Computed values

TASK predicts that Ga on Al's site near the interface of Al2O3 on Al0.25Ga0.75N(0001) (1.7 Å into the amorphous Al2O3 from interface 1, the Ga face, (0001), of Al0.25Ga0.75N against Al2O3, at a site bonded to 5 O) (remark: one site in one model; shallow levels aren't counted) has a stable charge across the gap of Al0.25Ga0.75N of 0.00 e.